Simulation summary

When the (103) surface of SrCu2Si2 (I4/mmm) is calculated with DFT-r2SCAN, the WF is 3.49 eV.
We ran DFT-r2SCAN on the trigonal Ga₂₃Si₂As₁₂P₁₁(112̄3) surface (P3m1) (remark: may be polar) and found that its surface energy is 0.97 J/m².
When the hexagonal SnCuTi(101̄2) surface (P6₃mc) (slab: large) is calculated with the study of adsorption in BEEF-vdW (on RPBE's structures), the BEEF-vdW ensemble spread of the H* binding energy is 0.10 eV.
When the hcp xenon(101̄1) surface is calculated with r²SCAN+rVV10, the surface energy is 0.08 J/m².
When hexagonal Os₄ScHo (P6₃mc) is calculated with DFT-r2SCAN, the cell volume per atom is 17.1 Å³ per atom.
When the (011) surface of KTaTeO6 (Imma) is calculated with DFT-r2SCAN (remark: may be polar), the surface energy is 1.50 J/m².
When orthorhombic Zr₆Te₅ (Amm2) is calculated with r²SCAN+rVV10, the B0 is 65 GPa.
When monoclinic Al₃₂AsP₃₁ (Pm) is calculated with DFT-r2SCAN, the decomposition energy ΔEd (compound minus competing phases) is 36 meV/atom.
When CaHgO2 (R-3m) is calculated with DFT-HSE06, the theoretical direct band gap is 4.25 eV and the theoretical band gap with SOC is 3.73 eV.
When tetragonal VF₅ (vanadium pentafluoride) (P4̄) is calculated with r²SCAN+rVV10, the density ρ is 1.36 g cm⁻³, the decomposition energy ΔEd (compound minus competing phases) is 33 meV/atom and the cohesive energy is 4.48 eV atom⁻¹.
We ran r²SCAN+U on Ti3W2O10 (P21/c) and found that its density ρ is 6.79 g cm⁻³ and its decomposition energy ΔEd (compound minus competing phases) is 16 meV/atom.
When alpha-gallium phosphate is calculated with a search for surface states (r²SCAN), the theoretical total extent of surface states into the band gap is 0.50 eV, the theoretical intrusion of filled surface bands into the bulk gap is 0.11 eV and the theoretical in-gap extent of unoccupied surface states below the bulk CBM is 0.40 eV.